First-principles data

With r2SCAN+U, we obtain for LiZn2CoMn2O8 in C2221 a Li-induced volumetric strain with respect to the empty framework of 0.4 %, an average open-circuit voltage (OCV) for full lithium removal of 4.86 V, a mean Li–host binding energy of 4.86 eV, an energy above the convex hull of competing phases for the host emptied of all lithium of 69 meV atom⁻¹ and a strain ε$_{max}$ on complete Li removal of 0.6 %.